First-principles data

Within r²SCAN+rVV10, a surface Si atom (bonded to 3 N, and to F of the adsorbate; 2.1 Å below the adsorbate-free surface's top heavy atom) beside reacted WF6 (split into F5W (on N) and F (on Si)) on amorphous Si3N4 surface bearing 4.3 F nm⁻² and 4.3 NH nm⁻² (coverage 0.86 per nm²) (remark: one small patch, and a learned potential made the glass; the surface is metastable, as it has a lower form; other products may be lower) is found to have a shortest Si–N bond length of 1.70 Å, a longest Si-N bond distance of 1.71 Å and a bond length between surface Si and adsorbate F of 1.60 Å.